{"compound": "BaAuZn", "space_group": "P-6m2", "method": "DFT-r2SCAN", "volume-normalised absorption cross-section of a small spherical particle in water over 400–700 nm [μm²/μm³]": 31, "volume-normalised absorption cross-section of a small spherical particle in water over 700–1350 nm [μm²/μm³]": 7.5}
{"compound": "Na₃AcBi₂S₆", "space_group": "C2/m", "method": "r2SCAN+rVV10 shifted to the HSE06 gap", "static index of refraction (electronic only)": 2.62, "high-frequency dielectric constant": 6.88, "index of refraction n for 589 nm light": 2.85, "double refraction at long wavelengths": 0.151, "refractive-index anisotropy at 589 nm": 0.199, "Abbe number (ν_d)": 9.0}
{"compound": "Pb₂FePaO₈", "space_group": "Cmmm", "method": "DFT-r2SCAN", "electron effective mass m* [m₀]": 0.64}
{"compound": "LaYNi2B2N2", "space_group": "P4mm", "method": "DFT-r2SCAN", "ρλ product along the least favorable axis [×10⁻¹⁶ Ω m²]": 12.9}
{"compound": "Ag₄ZnAl₃", "space_group": "I4/mmm", "method": "DFT-r2SCAN", "compression modulus [GPa]": 101}
{"compound": "C₆H₁₀N₈O₅", "space_group": "P1̄", "method": "r2SCAN+rVV10", "calculated band gap [eV]": 3.54}
{"compound": "ZrPd4Au3", "space_group": "I4/mmm", "method": "DFT-r2SCAN", "ΔH_f [eV/atom]": -0.47}
{"compound": "HfZrCSe", "space_group": "P6₃mc", "method": "DFT-r2SCAN", "Bader partial charge averaged over Hf sites [e]": 1.84, "Bader partial charge averaged over Zr sites [e]": 1.73, "Bader partial charge averaged over C sites [e]": -2.26, "Bader partial charge averaged over Se sites [e]": -1.31}
{"compound": "Ta₄AlC₂S", "space_group": "P6̄m2", "method": "DFT-r2SCAN", "electric field gradient (EFG) V_zz at aluminum nuclei [×10²¹ V/m²]": -4.36, "quadrupole asymmetry parameter for aluminum": 0.00, "magnitude of the Al quadrupole coupling constant [MHz]": 15.5, "highest ν_NQR(Al) [MHz]": 4.64, "electric field gradient (EFG) V_zz at carbon nuclei [×10²¹ V/m²]": 0.30, "quadrupole asymmetry parameter for carbon": 0.00}
{"compound": "Y₂CuGa₅", "space_group": "I4mm", "method": "DFT-r2SCAN", "Y 4d projected DOS at the Fermi level (states/eV per Y atom)": 0.35, "Cu 3d projected DOS at the Fermi level (states/eV per Cu atom)": 0.054, "Ga 4s projected DOS at the Fermi level (states/eV per Ga atom)": 0.026, "Ga 4p projected DOS at the Fermi level (states/eV per Ga atom)": 0.17}
{"compound": "La3Ag9Ga2", "space_group": "Immm", "method": "DFT-r2SCAN", "gallium 4s occupation number per atom": 1.4, "E_F-referenced center of mass of the occupied Ga 4s partial DOS [eV]": -6.33, "gallium 4p occupation number per atom": 2.5, "E_F-referenced center of mass of the occupied Ga 4p partial DOS [eV]": -2.64}
{"compound": "FeNiPt2", "space_group": "I4/mmm", "method": "DFT-r2SCAN", "bandwidth of hyperbolic dispersion [eV]": 0.00, "absorptive part ε_2 of the interband dielectric function averaged from 800 to 2500 nm": 31}
{"compound": "YBi₃Cr₄O₁₂", "space_group": "Pm", "method": "r2SCAN+U", "chromium 3d occupation number per atom": 4.1, "band center ε_3d − E_VBM of occupied Cr states [eV]": -2.54, "oxygen 2p occupation number per atom": 5.0, "band center ε_2p − E_VBM of occupied O states [eV]": -3.53}
{"compound": "FeCo5", "space_group": "P-3m1", "method": "DFT-r2SCAN", "V/N [Å³ per atom]": 11.1}
{"compound": "Rb₃SnS₃", "space_group": "C2/m", "method": "DFT-HSE06", "calculated smallest direct gap [eV]": 3.14, "calculated E_g^SOC [eV]": 3.11, "calculated lowest direct bandgap including spin-orbit interaction [eV]": 3.14}
{"compound": "Zn₂Al₂S₅", "space_group": "P2₁", "method": "DFT-r2SCAN", "electron effective mass along the b axis [m₀]": 0.28, "electron effective mass at 8° from the a axis [m₀]": 0.31, "electron effective mass along a direction 8° from the reciprocal axis c* [m₀]": 0.33}